Calculated properties

According to the study of adsorption in HSE06+D4 (starting from r2SCAN+rVV10's structures), the Sc10Te19 (1 0 0) surface [P42/n, #86] has a sulfur adsorption energy E_ads at the HSE06-D4 level of -0.76 eV.